compound, symmetry, case, method, result
K10MgSc8GeS20, P2/m, (151)-oriented surface, r2SCAN, surface energy 0.35 J/m2
LaPrAl2O6, R32, "plane: (0 1 2), along: 1 0 0", r2SCAN, ideal shear strength 35.7 GPa; shear strain at the peak stress 32 %
Mn3Sc4In6Al11O36, P321, -, "r²SCAN, by a search for non-collinear orders", net moment with spins free to turn 0.00 μB per formula unit
Ag2ScInTe4, I-4, (100)-oriented surface, r2SCAN, surface energy 0.45 J/m2
LaCr3, P4/nmm, -, r2SCAN, formation energy 0.05 eV/atom
Ni2Pd7Sb, C2/m, (001)-oriented surface, r2SCAN, work function 4.64 eV
PdRuMoO6, Pc, -, r2SCAN, largest atomic moment 0.81 μB; magnetisation 0.02 T; size of the spin polarisation at Fermi level 24 %
LiTmTa5, P4/nmm, -, r2SCAN, formation energy 0.04 eV/atom
CsMo2Br7, I41/amd, -, r²SCAN+U+rVV10, shear modulus 11 GPa; Young's modulus 28 GPa
Ni3PdSb3, P-3m1, -, r²SCAN+rVV10, net magnetic moment 0.00 μB/atom
TiCoPd2, P4/mmm, -, r2SCAN, largest atomic moment 1.44 μB; magnetisation 0.17 T; size of the spin polarisation at Fermi level 78 %; lead of parallel spins over the best other order 13 meV per magnetic atom
Ti2NiB3, P-3m1, -, r2SCAN, bulk modulus 210 GPa
Co3TiS5, P-3m1, -, r²SCAN+rVV10, largest atomic moment 1.99 μB; magnetisation 0.00 T; size of the spin polarisation at Fermi level 0.00 %
rutile MoO2, P42/mnm, (110) surface, r2SCAN, surface energy 0.92 J/m2
NiNbF8, Cmmm, -, r²SCAN+U+rVV10, volume 11.8 Å³/atom
Ag3PtSbTe4, P-3m1, -, r²SCAN+rVV10, formation energy -0.11 eV/atom